Calculated properties

V2B3 on Si(111)
functional: r2SCAN
interface energy: 1.63 J/m²

Ba–β-Ga2O3(-201) interface
functional: r2SCAN
interface energy: -3.97 J/m²